Simulation summary

* SiGe (F-43m), recoiling Ge atom, bonded to 4 Si, 144-atom cell at 0 K, kicked about 3° off [-1-1-1], 3° from pointing at a bonded neighbour, on a line that passes 0.1 Å from the Si atom 2.4 Å ahead, one trajectory after a recoil of 11.9 eV: r2SCAN molecular dynamics number of germanium vacancies remaining 0.00, number of silicon vacancies remaining 1, total number of atoms left in interstitial, off-lattice or antisite positions 3, N_repl (same-species replacements) 0.00, final distance of the primary recoil atom from its original lattice site 2.1 angstrom
* cubic germanium (Ge) (Fd-3m), primary Ge recoil, individual trajectory, 144-atom cell, T = 0 K, struck atom bound to 4 Ge atoms and given 9.95 eV of kinetic energy, directed about 3° from [-1-1-1] and 69° from the direction of a bonding partner, Ge atom 4.2 Å forward along the recoil axis at a lateral offset of 2.1 Å: r2SCAN molecular dynamics number of germanium vacancies remaining 1, total number of atoms left in interstitial, off-lattice or antisite positions 1, N_repl (same-species replacements) 0.00, final distance of the primary recoil atom from its original lattice site 4.8 angstrom